Relaxed structures from a DFT study of interstitial Ni at the Ga core of the Lomer edge dislocation in GaP (F-43m)

They can include metastable forms and reference structures, such as a clean host or a free molecule. Learned potentials proposed many of the starting structures, and made any amorphous part.

The defect in the dipole's cell (Ga280NiP280, charge +1, net moment 1 μB), relaxed in r2SCAN:
561
Lattice="19.1433 -19.3605 -1.9294 19.1434 19.3605 1.9258 0 0 15.4207" pbc="T T T"
Ga 19.121 -17.297 -0.004
P 17.332 -15.856 -0.004
P 21.108 -15.9 -0.004
Ga 19.645 -11.761 -0.004
Ga 23.476 -11.794 -0.005
Ga 15.902 -11.66 -0.004
Ga 12.143 -11.496 -0.003
P 25.48 -10.454 -0.005
P 21.581 -10.378 -0.005
P 17.812 -10.324 -0.004
P 10.206 -10.24 -0.004
P 14.073 -10.248 -0.004
Ga 8.292 -6.407 -0.001
Ga 12.13 -6.411 -0.004
Ga 15.889 -6.307 -0.008
Ga 19.607 -6.22 -0.005
Ga 23.459 -6.208 -0.005
Ga 27.384 -6.132 -0.005
Ga 31.32 -6.136 -0.005
P 10.212 -5.159 -0.005
P 6.47 -4.996 -0.003
P 13.967 -5.022 -0.009
P 17.674 -4.839 -0.006
P 21.482 -4.827 -0.005
P 25.364 -4.773 -0.005
P 33.341 -4.776 -0.005
P 29.353 -4.662 -0.005
Ga 11.571 -1.22 0
Ga 5.272 -0.782 -0.01
Ga 15.174 -0.801 -0.011
Ga 1.437 -0.713 -0.004
Ga 18.989 -0.718 -0.006
Ga 22.856 -0.67 -0.005
Ga 35.852 -0.67 -0.006
Ga 26.794 -0.575 -0.005
Ga 31.912 -0.575 -0.005
Ga 8.967 -1.107 0.079
P 18.761 -18.644 1.926
Ga 17.566 -14.499 1.924
Ga 21.365 -14.541 1.927
P 23.368 -13.178 1.931
P 19.521 -13.124 1.926
P 15.825 -12.981 1.925
Ga 10.208 -8.954 1.925
Ga 14.071 -8.959 1.925
Ga 17.825 -8.988 1.925
Ga 21.598 -8.992 1.924
Ga 25.482 -9.023 1.924
P 8.273 -7.693 1.925
P 12.143 -7.694 1.925
P 15.948 -7.614 1.925
P 19.692 -7.584 1.924
P 23.532 -7.611 1.923
P 27.419 -7.57 1.923
Ga 10.22 -3.899 1.925
Ga 6.559 -3.695 1.925
Ga 13.903 -3.735 1.925
Ga 17.502 -3.488 1.924
Ga 21.309 -3.454 1.924
Ga 25.238 -3.375 1.923
Ga 33.47 -3.377 1.923
Ga 29.353 -3.229 1.923
P 12.001 -2.47 1.926
P 8.476 -2.429 1.927
P 4.901 -2.114 1.925
P 15.541 -2.133 1.925
P 19.316 -2.066 1.924
P 23.165 -2.032 1.924
P 35.545 -2.033 1.922
P 27.163 -1.928 1.923
P 31.545 -1.928 1.923
Ga 10.821 0.77 1.908
Ni 13.005 1.656 1.922
Ga 7.6 1.917 1.925
Ga 3.779 2.025 1.926
Ga 16.622 2.02 1.924
Ga 20.437 2.061 1.924
Ga 24.197 2.123 1.924
Ga 34.506 2.123 1.922
Ga 27.706 2.581 1.923
Ga 30.997 2.581 1.923
P 9.787 3.032 1.922
P 14.542 3.25 1.926
P 5.805 3.392 1.925
P 18.448 3.449 1.924
P 22.226 3.502 1.924
P 25.769 3.783 1.923
P 32.933 3.783 1.922
P 29.351 4.13 1.923
Ga 8.252 7.421 1.925
Ga 12.133 7.385 1.925
Ga 16.068 7.547 1.924
Ga 19.909 7.598 1.924
Ga 23.652 7.701 1.923
Ga 27.412 7.865 1.923
P 10.203 8.867 1.925
P 14.057 8.88 1.925
P 17.965 8.971 1.924
P 21.744 9.039 1.923
P 25.482 9.113 1.923
Ga 16.101 13.144 1.924
Ga 19.959 13.141 1.924
Ga 23.688 13.072 1.923
P 18.08 14.532 1.924
P 21.894 14.529 1.923
Ga 31.321 -6.136 3.849
Ga 11.562 -1.212 3.847
Ga 8.969 -1.109 3.777
P 7.349 0.545 3.846
P 13.094 0.513 3.812
Ga 14.283 4.667 3.823
Ga 18.179 4.811 3.848
P 12.151 5.911 3.834
P 16.154 6.147 3.847
Ga 14.068 10.319 3.849
Ga 19.151 -17.297 3.852
P 17.352 -15.859 3.852
P 21.162 -15.91 3.853
Ga 19.646 -11.76 3.854
Ga 23.476 -11.79 3.858
Ga 15.903 -11.659 3.853
Ga 12.143 -11.496 3.853
P 25.48 -10.451 3.855
P 21.581 -10.376 3.855
P 17.813 -10.323 3.854
P 10.206 -10.24 3.854
P 14.073 -10.247 3.854
Ga 8.291 -6.407 3.851
Ga 12.13 -6.41 3.854
Ga 15.889 -6.306 3.856
Ga 19.607 -6.22 3.853
Ga 23.46 -6.208 3.852
Ga 27.384 -6.133 3.851
P 10.212 -5.159 3.855
P 6.47 -4.996 3.853
P 13.967 -5.022 3.858
P 17.674 -4.839 3.854
P 21.482 -4.826 3.852
P 25.365 -4.773 3.851
P 33.341 -4.777 3.85
P 29.354 -4.662 3.85
Ga 5.273 -0.782 3.86
Ga 15.171 -0.798 3.86
Ga 1.437 -0.713 3.856
Ga 18.989 -0.717 3.854
Ga 22.856 -0.67 3.852
Ga 35.852 -0.67 3.851
Ga 26.794 -0.575 3.851
Ga 31.912 -0.575 3.851
P 3.475 0.675 3.856
P 16.96 0.666 3.851
P 20.805 0.715 3.853
P 24.676 0.79 3.852
P 34.031 0.79 3.851
P 28.233 1.301 3.851
P 30.472 1.301 3.851
Ga 10.128 4.447 3.889
Ga 6.097 4.739 3.866
Ga 21.986 4.86 3.851
Ga 25.663 5.102 3.851
Ga 33.035 5.102 3.851
Ga 29.349 5.375 3.851
P 8.202 5.982 3.859
P 20.027 6.232 3.853
P 23.728 6.379 3.852
P 27.419 6.584 3.851
P 31.279 6.585 3.851
Ga 10.205 10.316 3.851
Ga 17.958 10.36 3.851
Ga 21.739 10.379 3.851
Ga 25.488 10.403 3.851
P 16.021 11.738 3.851
P 12.139 11.785 3.851
P 19.865 11.774 3.851
P 23.617 11.757 3.851
Ga 18.258 15.906 3.852
Ga 22.076 15.881 3.852
P 20.257 17.298 3.851
P 8.499 -2.357 5.748
P 18.774 -18.642 5.78
Ga 17.574 -14.499 5.78
Ga 21.384 -14.543 5.78
P 23.395 -13.195 5.779
P 19.533 -13.129 5.78
P 15.83 -12.983 5.781
Ga 10.207 -8.951 5.781
Ga 14.069 -8.957 5.782
Ga 17.825 -8.987 5.783
Ga 21.598 -8.99 5.782
Ga 25.483 -9.022 5.782
P 8.273 -7.688 5.782
P 12.142 -7.691 5.784
P 15.948 -7.616 5.784
P 19.692 -7.584 5.782
P 23.533 -7.61 5.781
P 27.422 -7.571 5.778
Ga 10.198 -3.88 5.776
Ga 6.598 -3.656 5.756
Ga 13.857 -3.697 5.771
Ga 17.493 -3.486 5.784
Ga 21.305 -3.452 5.78
Ga 25.236 -3.375 5.779
Ga 33.471 -3.378 5.778
Ga 29.354 -3.229 5.779
P 11.95 -2.43 5.804
P 4.903 -2.114 5.785
P 15.527 -2.129 5.788
P 19.308 -2.066 5.782
P 23.162 -2.032 5.78
P 35.546 -2.034 5.779
P 27.162 -1.928 5.779
P 31.546 -1.929 5.778
Ga 7.833 1.85 5.784
Ga 12.603 1.827 5.751
Ga 3.858 2.021 5.783
Ga 16.563 2.008 5.776
Ga 20.409 2.062 5.778
Ga 24.186 2.124 5.779
Ga 34.517 2.124 5.778
Ga 27.703 2.581 5.778
Ga 31 2.581 5.779
P 10.194 2.963 5.781
P 5.963 3.339 5.781
P 14.454 3.325 5.776
P 18.395 3.447 5.779
P 22.206 3.501 5.78
P 25.763 3.781 5.779
P 32.94 3.781 5.778
P 29.351 4.129 5.778
Ga 8.251 7.425 5.787
Ga 12.139 7.383 5.763
Ga 16.067 7.546 5.773
Ga 19.91 7.599 5.779
Ga 23.653 7.702 5.779
Ga 27.413 7.865 5.779
P 10.206 8.865 5.776
P 14.059 8.882 5.773
P 17.965 8.97 5.778
P 21.744 9.04 5.78
P 25.483 9.113 5.78
Ga 16.101 13.144 5.779
Ga 19.959 13.141 5.779
Ga 23.688 13.072 5.78
P 18.08 14.531 5.779
P 21.894 14.528 5.78
Ga 19.157 -17.296 7.707
P 17.357 -15.86 7.706
P 21.171 -15.911 7.706
Ga 19.65 -11.762 7.708
Ga 23.487 -11.799 7.706
Ga 15.904 -11.659 7.708
Ga 12.143 -11.495 7.708
P 25.49 -10.459 7.706
P 21.589 -10.383 7.706
P 17.815 -10.325 7.709
P 10.206 -10.238 7.709
P 14.073 -10.247 7.709
Ga 8.289 -6.397 7.707
Ga 12.119 -6.394 7.705
Ga 15.873 -6.294 7.705
Ga 19.601 -6.217 7.708
Ga 23.457 -6.206 7.706
Ga 27.385 -6.133 7.706
Ga 31.322 -6.138 7.706
P 10.201 -5.141 7.71
P 6.478 -4.976 7.691
P 13.954 -5.002 7.703
P 17.667 -4.837 7.71
P 21.478 -4.825 7.707
P 25.364 -4.773 7.706
P 33.342 -4.777 7.706
P 29.354 -4.663 7.706
Ga 11.424 -1.152 7.722
Ga 9.005 -1.141 7.714
Ga 5.307 -0.774 7.712
Ga 15.118 -0.784 7.708
Ga 1.451 -0.71 7.709
Ga 18.968 -0.713 7.707
Ga 22.846 -0.668 7.706
Ga 35.859 -0.669 7.705
Ga 26.79 -0.574 7.706
Ga 31.914 -0.574 7.706
P 7.409 0.532 7.709
P 13.015 0.521 7.699
P 3.501 0.675 7.71
P 16.919 0.67 7.708
P 20.787 0.718 7.707
P 24.668 0.79 7.707
P 34.037 0.79 7.705
P 28.232 1.3 7.706
P 30.471 1.3 7.706
Ga 10.204 4.447 7.707
Ga 6.139 4.724 7.709
Ga 14.273 4.711 7.704
Ga 18.175 4.814 7.706
Ga 21.983 4.861 7.707
Ga 25.662 5.103 7.707
Ga 33.038 5.102 7.706
Ga 29.35 5.375 7.706
P 8.241 5.966 7.706
P 12.168 5.954 7.704
P 16.159 6.156 7.705
P 20.025 6.232 7.708
P 23.726 6.378 7.707
P 27.42 6.584 7.707
P 31.281 6.584 7.707
Ga 10.209 10.314 7.705
Ga 14.069 10.319 7.703
Ga 17.958 10.36 7.706
Ga 21.739 10.38 7.707
Ga 25.49 10.405 7.707
P 16.022 11.738 7.705
P 12.14 11.785 7.706
P 19.865 11.774 7.707
P 23.618 11.757 7.707
Ga 18.259 15.905 7.708
Ga 22.08 15.882 7.709
P 20.259 17.298 7.709
P 18.774 -18.642 9.634
Ga 17.575 -14.5 9.634
Ga 21.384 -14.544 9.633
P 23.395 -13.195 9.633
P 19.533 -13.13 9.633
P 15.83 -12.984 9.634
Ga 14.063 -8.951 9.634
Ga 17.819 -8.982 9.633
Ga 21.597 -8.991 9.631
Ga 25.483 -9.022 9.63
Ga 10.205 -8.944 9.635
P 8.27 -7.684 9.635
P 12.138 -7.68 9.635
P 15.94 -7.607 9.634
P 19.69 -7.585 9.632
P 23.532 -7.611 9.631
P 27.421 -7.572 9.634
Ga 10.205 -3.856 9.635
Ga 6.579 -3.687 9.636
Ga 13.848 -3.698 9.635
Ga 17.482 -3.478 9.634
Ga 21.3 -3.451 9.634
Ga 25.234 -3.374 9.633
Ga 33.472 -3.377 9.633
Ga 29.353 -3.229 9.633
P 8.454 -2.398 9.636
P 11.969 -2.413 9.634
P 4.908 -2.115 9.636
P 15.512 -2.122 9.634
P 19.301 -2.062 9.634
P 23.157 -2.031 9.634
P 35.548 -2.033 9.633
P 27.16 -1.927 9.633
P 31.546 -1.928 9.633
Ga 12.571 1.844 9.634
Ga 7.85 1.852 9.635
Ga 3.871 2.024 9.636
Ga 16.549 2.017 9.634
Ga 20.403 2.063 9.634
Ga 24.183 2.124 9.634
Ga 34.52 2.124 9.632
Ga 27.702 2.581 9.633
Ga 31 2.581 9.633
P 10.205 2.98 9.634
P 5.976 3.34 9.635
P 14.439 3.331 9.635
P 18.389 3.447 9.635
P 22.202 3.5 9.635
P 25.761 3.781 9.634
P 32.941 3.78 9.633
P 29.351 4.128 9.633
Ga 8.266 7.412 9.635
Ga 12.146 7.403 9.635
Ga 16.07 7.55 9.635
Ga 19.912 7.6 9.636
Ga 23.653 7.702 9.634
Ga 27.413 7.866 9.635
P 10.208 8.87 9.635
P 14.066 8.891 9.635
P 17.967 8.972 9.635
P 21.747 9.043 9.637
P 25.483 9.115 9.635
Ga 16.1 13.142 9.635
Ga 19.96 13.142 9.635
Ga 23.701 13.085 9.625
P 18.081 14.53 9.635
P 21.896 14.529 9.635
Ga 11.424 -1.152 11.545
Ga 19.151 -17.297 11.561
P 17.352 -15.86 11.561
P 21.162 -15.91 11.56
Ga 19.645 -11.76 11.558
Ga 23.476 -11.79 11.554
Ga 15.901 -11.658 11.56
Ga 12.142 -11.494 11.561
P 25.48 -10.451 11.556
P 21.581 -10.377 11.557
P 17.811 -10.323 11.558
P 10.205 -10.237 11.56
P 14.071 -10.246 11.559
Ga 8.289 -6.398 11.563
Ga 12.119 -6.394 11.565
Ga 15.874 -6.295 11.563
Ga 19.603 -6.219 11.559
Ga 23.458 -6.208 11.56
Ga 27.384 -6.133 11.56
Ga 31.321 -6.136 11.562
P 10.201 -5.141 11.559
P 6.479 -4.974 11.581
P 13.954 -5.003 11.566
P 17.668 -4.838 11.558
P 21.479 -4.827 11.56
P 25.363 -4.773 11.56
P 33.342 -4.777 11.561
P 29.353 -4.663 11.561
Ga 9.006 -1.14 11.556
Ga 5.307 -0.774 11.559
Ga 15.118 -0.784 11.561
Ga 1.452 -0.71 11.562
Ga 18.968 -0.713 11.562
Ga 22.846 -0.668 11.561
Ga 35.859 -0.669 11.56
Ga 26.79 -0.574 11.561
Ga 31.914 -0.574 11.56
P 7.409 0.532 11.561
P 13.015 0.521 11.57
P 3.501 0.675 11.562
P 16.919 0.67 11.561
P 20.787 0.717 11.562
P 24.668 0.79 11.561
P 34.037 0.79 11.56
P 28.232 1.3 11.561
P 30.471 1.3 11.561
Ga 10.204 4.447 11.562
Ga 6.139 4.724 11.561
Ga 14.272 4.711 11.566
Ga 18.174 4.813 11.563
Ga 21.983 4.861 11.562
Ga 25.662 5.102 11.561
Ga 33.038 5.102 11.56
Ga 29.35 5.375 11.561
P 8.241 5.966 11.564
P 12.168 5.954 11.566
P 16.159 6.156 11.565
P 20.025 6.231 11.562
P 23.727 6.378 11.561
P 27.419 6.584 11.561
P 31.281 6.583 11.56
Ga 10.209 10.314 11.565
Ga 14.069 10.319 11.567
Ga 17.96 10.36 11.564
Ga 21.748 10.39 11.562
Ga 25.489 10.408 11.561
P 16.023 11.737 11.565
P 12.14 11.785 11.564
P 19.867 11.775 11.562
P 23.628 11.774 11.562
Ga 18.261 15.906 11.562
Ga 22.082 15.887 11.562
P 20.261 17.3 11.562
P 18.761 -18.644 13.488
Ga 17.565 -14.499 13.488
Ga 21.364 -14.541 13.486
P 23.367 -13.179 13.481
P 19.52 -13.124 13.486
P 15.824 -12.981 13.488
Ga 10.206 -8.952 13.489
Ga 14.068 -8.957 13.488
Ga 17.824 -8.988 13.487
Ga 21.597 -8.992 13.487
Ga 25.482 -9.023 13.487
P 8.273 -7.688 13.489
P 12.141 -7.691 13.487
P 15.948 -7.616 13.486
P 19.692 -7.585 13.487
P 23.532 -7.611 13.488
P 27.419 -7.571 13.488
Ga 10.197 -3.882 13.494
Ga 6.6 -3.654 13.517
Ga 13.858 -3.699 13.498
Ga 17.493 -3.488 13.484
Ga 21.305 -3.453 13.487
Ga 25.236 -3.375 13.488
Ga 33.471 -3.377 13.488
Ga 29.353 -3.229 13.488
P 8.502 -2.355 13.526
P 11.95 -2.433 13.461
P 4.904 -2.114 13.486
P 15.528 -2.13 13.481
P 19.308 -2.066 13.487
P 23.161 -2.033 13.488
P 35.546 -2.033 13.487
P 27.161 -1.928 13.488
P 31.546 -1.928 13.488
Ga 12.601 1.829 13.516
Ga 7.832 1.85 13.485
Ga 3.858 2.021 13.489
Ga 16.563 2.008 13.493
Ga 20.408 2.062 13.49
Ga 24.186 2.123 13.489
Ga 34.517 2.123 13.487
Ga 27.703 2.581 13.488
Ga 31 2.581 13.488
P 10.194 2.964 13.488
P 5.962 3.339 13.489
P 14.454 3.324 13.495
P 18.395 3.447 13.491
P 22.206 3.501 13.489
P 25.763 3.781 13.488
P 32.939 3.78 13.488
P 29.351 4.129 13.488
Ga 8.251 7.425 13.482
Ga 12.139 7.383 13.507
Ga 16.067 7.546 13.497
Ga 19.912 7.601 13.488
Ga 23.653 7.703 13.488
Ga 27.412 7.867 13.487
P 10.206 8.865 13.494
P 14.059 8.881 13.497
P 17.965 8.97 13.492
P 21.747 9.043 13.486
P 25.483 9.115 13.488
Ga 16.102 13.144 13.491
Ga 19.961 13.142 13.489
Ga 23.701 13.085 13.498
P 18.082 14.531 13.49
P 21.896 14.529 13.488
P 7.348 0.546 15.424
P 3.474 0.675 15.416
P 16.96 0.666 15.418
P 20.806 0.715 15.415
P 24.676 0.79 15.416
P 34.031 0.789 15.414
P 28.233 1.3 15.416
P 30.471 1.3 15.416
Ga 10.127 4.449 15.379
Ga 6.097 4.739 15.404
Ga 14.282 4.666 15.448
Ga 18.18 4.812 15.421
Ga 21.986 4.86 15.417
Ga 25.663 5.103 15.416
Ga 33.034 5.102 15.415
Ga 29.349 5.376 15.415
P 12.151 5.911 15.436
P 8.201 5.983 15.41
P 16.154 6.146 15.424
P 20.028 6.233 15.415
P 23.728 6.379 15.415
P 27.419 6.585 15.415
P 31.279 6.585 15.414
Ga 10.205 10.316 15.418
Ga 14.069 10.319 15.421
Ga 17.959 10.36 15.418
Ga 21.739 10.379 15.416
Ga 25.49 10.405 15.416
P 16.022 11.738 15.419
P 12.139 11.785 15.418
P 19.866 11.774 15.417
P 23.618 11.757 15.417
Ga 18.26 15.906 15.416
Ga 22.08 15.882 15.414
P 20.26 17.298 15.415
P 13.095 0.512 15.454
